Within r2SCAN+rVV10//rev-vdW-DF2, the reaction HI* → H* + I* on Mo(110) precovered with 2.3 acac per nm² (1.75 nm² cell, acac: acetylacetonate) (remark: the same calculation in rev-vdW-DF2 missed its lab check on clean surfaces' barriers; the layer rearranges into a higher form than its reference, and a lower one may exist; the layer has a lower arrangement that the search missed; the saddle is mainly another motion than the bond's breaking) is found to have an activation barrier for the back reaction starting from separately adsorbed products of 3.39 eV.